Calculated properties

Formula  Symmetry  System  Method  Remark  Result
zinc-blende GaAs  F-43m  Si on Ga's site next to a vacancy of Ga, charge 0, spin 1, about C1 symmetry, nucleus: As with 3 Ga at 2.43 to 2.46 Å, 3.66 Å from the atom with the most spin  DD-PBE0 on HSE06 geometries  the ground state is unsure  spin density integrated over the atom's Voronoi cell 0.081 electrons
monoclinic HfO₂  P2₁/c, monoclinic  niobium atom occupying a hafnium lattice site paired with a zirconium atom occupying a hafnium lattice site, charge -1, spin 1, about C1 symmetry, nucleus: Zr with 7 O at 1.99 to 2.28 Å, part of the defect, 3.92 Å from the atom with the most spin  DD-PBE0 on HSE06 geometries  -  spin density integrated over the atom's Voronoi cell 0.021 electrons
HfZrO₄  Pc, monoclinic  aluminum atom occupying a zirconium lattice site paired with an yttrium atom occupying a zirconium lattice site, polar orthorhombic phase, Hf and Zr in alternate (001) planes, charge -1, spin 1/2, about C1 symmetry, nucleus: Y with 8 O at 2.14 to 3.04 Å, part of the defect, 2.58 Å from the atom with the most spin  r²SCAN on HSE06 geometries  this charge is never the stable one  spin density integrated over the atom's Voronoi cell 0.000 electrons
monoclinic ZrO₂  -  nitrogen atom occupying an oxygen lattice site paired with a titanium atom occupying a zirconium lattice site, charge +2, spin 1/2, on the O site with 3 Zr at a mean 2.09 Å, about C1 symmetry, nucleus: Zr with 6 O at 2.05 to 2.27 Å and 1 N at 2.37 Å, 2.37 Å from the atom with the most spin  PBEsol on HSE06 geometries  -  spin density integrated over the atom's Voronoi cell -0.002 electrons
C  Fd-3m  Al on C's site next to a vacancy of C, charge -2, spin 1/2, about C2h symmetry, nucleus: C with 3 C at 1.50 to 1.52 Å and 1 Al at 2.02 Å, with the most spin, mean of 4 alike  r²SCAN on HSE06 geometries  -  spin density integrated over the atom's Voronoi cell 0.174 electrons
zinc-blende SiC  -  magnesium atom occupying a silicon lattice site, 3C polytype, charge 0, spin 1, about C3v symmetry, nucleus: Si with 4 C at 1.89 Å, 3.43 Å from the atom with the most spin, mean of 3 alike  PBEsol on HSE06 geometries  -  spin density integrated over the atom's Voronoi cell 0.000 electrons
diamond cubic Si  Fd-3m  S on Si's site next to Te on Si's site, charge +1, spin 1/2, about Cs symmetry, nucleus: Si with 4 Si at 2.35 to 2.36 Å, 3.87 Å from the atom with the most spin  DD-PBE0 on HSE06 geometries  probably depends on the cell's size; sensitive to the k-mesh  spin density integrated over the atom's Voronoi cell 0.008 electrons
HfSiO₄  I4₁/amd, tetragonal  titanium atom occupying a hafnium lattice site paired with a vacancy on the silicon sublattice, charge -3, spin 1/2, about Cs symmetry, nucleus: Hf with 8 O at 2.05 to 2.27 Å, 2.05 Å from the atom with the most spin  DFT-HSE06  -  spin density integrated over the atom's Voronoi cell -0.005 electrons; p contribution to the site's PAW-sphere spin magnetisation 0.001 electrons; atomic d spin population ρ_d (PAW sphere) -0.005 electrons
zinc-blende SiGe  F4̄3m, cubic  nickel atom occupying a silicon lattice site, an ordered alloy, charge +1, spin 1/2, about C3v symmetry, nucleus: Si with 4 Ge at 2.39 to 2.41 Å, 3.94 Å from the atom with the most spin, mean of 3 alike  DD-PBE0 on HSE06 geometries  sensitive to the k-mesh  spin density integrated over the atom's Voronoi cell 0.032 electrons
diamond-cubic Ge  -  substitutional arsenic paired with a monovacancy, at the measured lattice, charge 0, spin 1/2, about Cs symmetry, nucleus: Ge with 3 Ge at 2.47 to 2.48 Å, with the most spin  r²SCAN on HSE06 geometries  probably depends on the cell's size; sensitive to the k-mesh  spin density integrated over the atom's Voronoi cell 0.278 electrons
hexagonal La₂O₃  -  cobalt atom occupying a lanthanum lattice site, charge 0, spin 2, about Cs symmetry, nucleus: La with 7 O at 2.36 to 2.73 Å, 3.9 Å from the atom with the most spin, mean of 2 alike  r²SCAN on HSE06 geometries  -  spin density integrated over the atom's Voronoi cell 0.005 electrons
wurtzite AlN  P6₃mc, hexagonal  titanium atom occupying an aluminum lattice site paired with the hydrogen interstitial, charge +1, spin 1/2, about Cs symmetry, nucleus: Ti with 4 N at 1.94 to 2.14 Å, part of the defect and with the most spin  DFT-HSE06  this charge is never the stable one  spin density integrated over the atom's Voronoi cell 0.884 electrons; local s-channel spin population (PAW-sphere projection) 0.006 electrons; p contribution to the site's PAW-sphere spin magnetisation 0.006 electrons; atomic d spin population ρ_d (PAW sphere) 0.833 electrons
alpha-Al₂O₃  -  hafnium atom occupying an aluminum lattice site paired with a zirconium atom occupying an aluminum lattice site, charge -1, spin 1/2, about C1 symmetry, nucleus: Hf with 6 O at 2.06 to 2.21 Å, part of the defect, 2.56 Å from the atom with the most spin  DFT-HSE06  -  spin density integrated over the atom's Voronoi cell 0.271 electrons; local s-channel spin population (PAW-sphere projection) 0.002 electrons; p contribution to the site's PAW-sphere spin magnetisation 0.004 electrons; atomic d spin population ρ_d (PAW sphere) 0.234 electrons
C-type Y₂O₃  -  nitrogen atom occupying an oxygen lattice site paired with a vacancy on the oxygen sublattice, charge 0, spin 1/2, about C1 symmetry, nucleus: Y with 4 O at 2.20 to 2.34 Å and 1 N at 2.25 Å, 4.25 Å from the atom with the most spin  r²SCAN on HSE06 geometries  -  spin density integrated over the atom's Voronoi cell 0.164 electrons
hexagonal GaN  -  manganese atom occupying a gallium lattice site paired with a tin atom occupying a gallium lattice site, charge +1, spin 2, about C1 symmetry, nucleus: Mn with 4 N at 1.94 to 2.06 Å, part of the defect and with the most spin  PBEsol on HSE06 geometries  -  spin density integrated over the atom's Voronoi cell 3.545 electrons
zinc-blende InP  -  phosphorus on the indium site paired with phosphorus on the indium site, charge +1, spin 1/2, about C1 symmetry, nucleus: In with 4 P at 2.54 to 2.61 Å, 6.35 Å from the atom with the most spin  DD-PBE0 on HSE06 geometries  this charge is never the stable one  spin density integrated over the atom's Voronoi cell 0.016 electrons